Simulation summary

Calculations on layered hexagonal (held flat) AlN with Sc on 33.3% of the cation sites (clamped to the wurtzite phase's (0001) plane at -3% biaxial strain, one quasi-random Al32Sc16N48 cell) with r2SCAN+rVV10 (remark: not checked against measurements) yield an energy relative to the wurtzite film of 467.8 meV per formula unit.
Calculations on layered hexagonal (held flat) GaN with Sc on 33.3% of the cation sites (clamped to the wurtzite phase's (0001) plane at -1% biaxial strain, one quasi-random Ga32Sc16N48 cell) with DFT (LDA) (remark: not checked against measurements) yield an energy relative to the wurtzite film of 372.2 meV per formula unit.
With DFT (LDA), we obtain for layered hexagonal (held flat) Al0.67Sc0.33N with Ga on 16.7% of the cation sites (clamped to the wurtzite phase's (0001) plane at 0% biaxial strain, one quasi-random Al24Sc16Ga8N48 cell) (remark: not checked against measurements) an energy relative to the wurtzite film of 226.5 meV per formula unit.
With r2SCAN+rVV10, we obtain for layered hexagonal (held flat) GaN with Y on 16.7% of the cation sites (clamped to the wurtzite phase's (0001) plane at -3% biaxial strain, one quasi-random Ga40Y8N48 cell) (remark: not checked against measurements) an energy relative to the wurtzite film of 550.8 meV per formula unit.
Calculations on h-BN-like ZnO with 50% Mg substitution on the cation sublattice, layers constrained to be planar (clamped to the wurtzite phase's (0001) plane at +2% biaxial strain, one quasi-random Zn24Mg24O48 cell) with DFT-PBEsol (remark: not checked against measurements) yield an energy relative to the wurtzite film of 73.4 meV per formula unit.
Calculations on h-BN-like Al0.75Sc0.25N with 8.33% Ga substitution on the cation sublattice, layers constrained to be planar (clamped to the wurtzite phase's (0001) plane at +2% biaxial strain, one quasi-random Al32Sc12Ga4N48 cell) with DFT (LDA) (remark: not checked against measurements) yield an energy relative to the wurtzite film of 140.7 meV per formula unit.
With DFT (LDA), we obtain for layered hexagonal (held flat) AlN with B on 16.7% of the cation sites (clamped to the wurtzite phase's (0001) plane at 0% biaxial strain, one quasi-random Al40B8N48 cell) (remark: not checked against measurements) an energy relative to the wurtzite film of 366.6 meV per formula unit.
With DFT (LDA), we obtain for h-BN-like AlN with 41.7% Sc substitution on the cation sublattice, layers constrained to be planar (clamped to the wurtzite phase's (0001) plane at 0% biaxial strain, one quasi-random Al28Sc20N48 cell) (remark: not checked against measurements) an energy relative to the wurtzite film of 100.6 meV per formula unit.
With DFT-r2SCAN, we obtain for the layered hexagonal polymorph of AlN with its layers kept planar (clamped to the wurtzite phase's (0001) plane at -2% biaxial strain) (remark: not checked against measurements) an energy relative to the wurtzite film of 611.4 meV per formula unit.
With HSE06 on r2SCAN+rVV10 geometries, we obtain for h-BN-like AlN with 16.7% Y substitution on the cation sublattice, layers constrained to be planar (clamped to the wurtzite phase's (0001) plane at -3% biaxial strain, one quasi-random Al40Y8N48 cell) (remark: not checked against measurements) an energy relative to the wurtzite film of 553.9 meV per formula unit.
Calculations on h-BN-like AlN with 8.33% Gd substitution on the cation sublattice, layers constrained to be planar (clamped to the wurtzite phase's (0001) plane at +3% biaxial strain, one quasi-random Al44Gd4N48 cell) with r2SCAN+rVV10 (remark: not checked against measurements) yield an energy relative to the wurtzite film of 225.9 meV per formula unit.
Calculations on layered hexagonal (held flat) GaN with La on 16.7% of the cation sites (clamped to the wurtzite phase's (0001) plane at -3% biaxial strain, one quasi-random Ga40La8N48 cell) with DFT (LDA) (remark: not checked against measurements) yield an energy relative to the wurtzite film of 438.4 meV per formula unit.